Simulation summary

DFT (PBEsol) run on ordered Cd0.75Zn0.25Se (No. 65) finished: average volume per atom = 21.7 Å³/atom
PW91 run on In2GaAlN4 (Aem2) (remark: doubtful: it includes the strain energy of another functional's geometry) finished: energy difference ΔE with respect to the I-4 ordered configuration = 8.010 meV atom⁻¹